DFT results

clean 2×1-reconstructed diamond(001), neutral S atom on C's site, 1.01 nm² simulation cell / r2SCAN+rVV10 (remark: a carrier lies partly on the slab's underside; its electronic state is in doubt; the reference's carrier lies at the surface, so it depends on that one's depth) / Bader charge of the S atom (in the third atomic layer (between the dimer rows)) 0.46 e / Bader charge of the S atom (in the third atomic layer (under a dimer row)) 0.55 e / Bader charge of the S atom (in the fourth atomic layer (between the dimer rows)) 0.42 e / Bader charge of the S atom (in the fourth atomic layer (under a dimer row)) 0.50 e / net atomic charge of S from Bader analysis, sixth layer 0.51 e / Bader charge of the S atom (in the ninth atomic layer) 0.53 e